Computed values

1. Mg2MnBr6 (P-31m): rVV10 G_VRH 11.59 GPa, E_VRH 29.78 GPa, single-crystal elastic constant C11 58.10 GPa, single-crystal elastic constant C12 19.16 GPa, single-crystal elastic constant C13 10.26 GPa, single-crystal elastic constant C33 28.28 GPa
2. MgHg3SeTe3 (R3m), (11-20) surface, 9.1 Å film: r2SCAN+D4 ionization energy 5.44 eV
3. HfTiZr6Pd4 (I4mm): DFT (PBEsol) polycrystalline P-wave velocity 4.878 km/s, transverse sound velocity v_t of the polycrystalline aggregate 2.452 km/s, Θ_D (elastic) 307.5 K
4. TiAuAl (P63/mmc): MGGAC density of states within about 0.2 eV of the Fermi energy 0.884 states/eV per atom
5. Cs2Mg2Zn6As5P (Fmm2): DFT-LDA (remark: doubtful: the gap is so narrow that the bands may be inverted) m_e* 0.19 m₀
6. BaAlGe (P-6m2), neutral Al vacancy defect (v_Al), 24-atom supercell, elemental reference states: DFT (PBEsol) energy of formation 1.09 eV
7. LaPtBN (P4/nmm): r2SCAN+SOC density of states within about 0.4 eV of the Fermi energy 0.281 states/eV per atom
8. Ca3UO6 (R-3), neutral U vacancy defect (v_U) (site 1 of 2), calculated in a cell of 40 atoms: CAM-B3LYP theoretical energy gap between occupied and unoccupied states 6.092 eV, total spin magnetic moment of the cell 6 μ_B, largest local spin magnetic moment μ_spin 0.835 μ_B
9. In4Al3P6As (R3m), Sn-on-In substitution (Sn_In) (site 1 of 4), 1 in every 12 substituted: HSE06 hybrid DFT (remark: doubtful: it includes the strain energy of another functional's geometry) substitutional energy 1.64 eV
10. CuMn2GeO6 (R3): r2SCAN meta-GGA V/N 9.9 Å^3/atom
11. Mo3Te4 (R-3), N substituting for Te (3-fold site), 1 in 16: BLYP theoretical maximum gap around the Fermi energy 0.416 eV, theoretical energy gap between occupied and unoccupied states 0.000 eV [experiment: undoped Mo3Te4 (hR15, R-3): band gap 0 eV (a metal, no gap)]
12. SrInAlTe4 (P4/nbm): DFT (PBEsol) (remark: without LO-TO splitting) top zone-centre optical mode 316 cm⁻¹
13. CsRu2AsP (Cmcm): HSE06 hybrid DFT heat of formation -0.64 eV/atom
14. Ge4N4SO (Cm): r2SCAN meta-GGA V/N 14.6 Å^3/atom
15. Sr2Pd2CuGe3 (Pm): r2SCAN+D3(BJ) density of states within about 0.4 eV of the Fermi energy 0.499 states/eV per atom
16. Ba2Pd6CuP (11-20) surface (R-3m), 10.2 Å thick film: DFT (PBEsol) surface energy per unit area 1.07 J/m2
17. FePt2 (I4/mmm): r2SCAN meta-GGA density of states within about 0.2 eV of the Fermi energy 0.595 states/eV per atom, mean Fermi speed 5.897 10⁵ m/s, spin polarization P close to the Fermi level -44.89 %, largest local spin magnetic moment μ_spin 3.361 μ_B
18. SnSe5 (C2/m), sheet, 2 layers: r2SCAN meta-GGA theoretical minimum direct energy gap 1.148 eV
19. Au2Pd3Sn2 (0 0 1) surface (C2/m), 13.0 Å thick film: SOGGA (remark: doubtful: it includes the strain energy of another functional's geometry) surface energy per unit area 1.10 J/m2
20. Pt2Au4GaSn5 (P1), far pair: PET-OMat-S (machine-learned potential) pairwise interaction energy ΔE_int (positive = repulsive) -0.016 eV
21. Hf3TaNb2C6 (C2/m): r2SCAN+SOC density of states within about 0.4 eV of the Fermi energy 0.285 states/eV per atom
22. NaAg2Tl3S6 (C2/m): PBEsol+D3(BJ) (remark: doubtful: it includes the strain energy of another functional's geometry) ΔH_mix relative to AgTlS2 (R-3m) and NaTlS2 (R-3m) 12.97 meV/atom
23. PtN2 (Pa-3), F-on-N substitution (F_N), 1 in every 16 substituted: r2SCAN meta-GGA unit cell dimension a 4.863 Å, average nearest-neighbor distance at the doped site 2.092 Å, atomic volume change ΔΩ/Ω_0 2.706 %
24. Ca6AlFeO2 (Fm-3m): DFT (PBEsol) theoretical VBM–CBM gap 0.00 eV
25. Al3C (R-3m), Ge-on-Al substitution (Ge_Al) (12-fold site), 1 in every 21 substituted: HSE06 hybrid DFT density of states within about 0.4 eV of the Fermi energy 0.193 states/eV per atom
26. Hf2GeN (P63/mmc): DFT (PBEsol) heat of formation -1.23 eV/atom
27. InGaSSe (C2/m), neutral In interstitial (In_i), 24-atom supercell, elemental reference states: HSE06+D3(BJ) (remark: doubtful: it includes the strain energy of another functional's geometry) energy of formation 2.09 eV
28. Ga7AlN6P2 (P3m1), neutral Al interstitial, 48-atom cell, from the pure elements: optB88-vdW (remark: doubtful: it includes the strain energy of another functional's geometry) energy of formation 1.55 eV
29. ZrRhCuSi2 (F222): r2SCAN meta-GGA density of states within about 0.4 eV of the Fermi energy 0.458 states/eV per atom
30. FeCo5Ga6 (C2/m), Si-on-Ga substitution (Si_Ga) (next to 6 Co and 2 Fe), 1 in every 12 substituted: r2SCAN+SOC substitutional energy -0.46 eV
31. Ni5AlSe2 (I4/mmm), 2D slab, 3-layer slab: HSE06+D3(BJ) workfunction 5.01 eV
32. ScTi5Co6 (Immm), (001) surface, 18.9 Å film: r2SCAN meta-GGA (remark: doubtful) net magnetization 0.28 μ_B/atom